Simulation summary

ωB97M-V/SMD//B3LYP-D4 gives the oxidation of the Ge–Sn bond in the GeSn cluster model GeF3-SnH3 by HO2⁻ in water (3 further explicit waters, etchant at 1 mol/L, a second alternative to the lowest path found, multistep oxidation) (remark: this method missed its lab check; rough, as a constrained structure stands in for a saddle; probably too high, as this functional overestimates saddles with a long O-O bond) a Gibbs free energy barrier at 25 °C (largest rise from the reactants or any preceding minimum) of 107.5 kJ/mol.